DFT results

At the ωB97M-V//r²SCAN+rVV10 level, the reaction MoOF3* + H2 → MoHOF2* + HF on amorphous HfO2 (6.7 OH per nm²) that has undergone O-H* + MoOF4 → O-MoOF3* + HF (simulation cell cross-section 1.19 nm²) (remark: not checked against measurements; one patch of a glass that a learned potential made; the precursor's own reaction is doubtful) shows an energy change of reaction from isolated reactants to adsorbed products of 0.89 eV, a reaction energy from the separated reactants to the separated products of 1.27 eV and an energy required to desorb the gaseous product of 0.39 eV.